Computed values

The (001) surface of HfO2 in Pbca (15.1 Å film) was studied in PBE, where its valence band maximum below the vacuum level equals 7.17 eV.
Within r2SCAN+SOC, Sb replacing Si ($\mathrm{Sb_{Si}}$) (site 1 of 4) in Si$_4$TaTi in C2 (1 of 20 replaced) is found to have a mean density of states in a window of roughly ±0.4 eV centred on E$_F$ of 0.423 states/eV per atom.